DFT results

C₆H₂F₄O₂ [P2₁/c, #14], at 0.5 GPa by r2SCAN+D3(BJ) → electron effective mass 0.61 mₑ
Fe₅Ni₄Si₃ (iron nickel silicide) [Imm2, #44] by optPBE-vdW → electronic density of states near the Fermi level (within about 0.4 eV) 0.864 states/eV per atom, spin polarization near EF -44.89 %, highest spin moment of any atom 2.584 μB
CsVSb (cesium vanadium antimonide) [P4/nmm, #129] by DFT-HSE06 → calculated energy gap 0.00 eV
intermetallic TaW₂ [Cmmm, #65] by DFT-r2SCAN → mean atomic volume 16.5 A^3/atom
C₁₀H₄Br₄N₂ [Cc, #9], at 6 GPa by r2SCAN+D3(BJ) (remark: doubtful) → hole effective mass mh* harmonically averaged over directions 2.063 mₑ
intermetallic Ti₂MoRh [Pm3̄m, #221] by optB86b-vdW → electronic density of states near the Fermi level (within about 0.4 eV) 0.776 states/eV per atom
AgCu [P21/m], -0.75% uniaxial strain along [001] by MACE-MPA-0 (machine-learned potential) → E_strain 0.216 meV atom⁻¹, longitudinal stress in uniaxial tension (+) or compression (−) -0.617 GPa
monoclinic silver antimony sulfide [C2/c, #15], (100) biaxial strain, ε = -2.4% by PET-OMat-S (machine-learned potential) → E_strain 2.829 meV atom⁻¹, mean in-plane normal stress in the tension-positive convention -0.780 GPa
TaMnPd2 [I4/mmm] by DFT-PBEsol (remark: not the ground state; doubtful) → magnetocrystalline anisotropy energy (positive for an easy axis) -0.966 meV atom⁻¹
KGeBi [P6₃mc, #186] by DFT-HSE06 (remark: doubtful: it includes the strain energy of another functional's geometry) → heat of formation -0.19 eV/atom
ZrV2Se4 [Cm] by DFT-PBEsol → net magnetization 0.07 μB per atom
RaMgSbH [P3m1, #156] by DFT-PBEsol → mean atomic volume 26.1 A^3/atom
Pd5AuCu8 [Amm2] by v2-sregTM → calculated energy gap 0.00 eV
intermetallic WMnFeGa [P4₂22, #93], at 15 GPa by LAK → electronic density of states near the Fermi level (within about 0.4 eV) 0.298 states/eV per atom
WIr3Co2 [C2/m] by DFT-r2SCAN → calculated energy gap 0.00 eV
C3H5N3O8 [Cmc21], -1.5% biaxial strain in the (001) plane by HSE06+D3(BJ) → calculated energy gap 5.58 eV